Calculated properties

| formula | system | theory | remark | ionisation energy of occupied level 19, counted from the highest, degenerate levels grouped [eV] | ionisation energy of occupied level 20, counted from the highest, degenerate levels grouped [eV] |
|---|---|---|---|---|---|
| gaseous PdCl2(PMe3) | name: dichloro(trimethylphosphine)palladium | G0W0@ωB97X-D3(BJ)//ωB97X-D3(BJ) | not checked against measurements | 23.5 | 25.7 |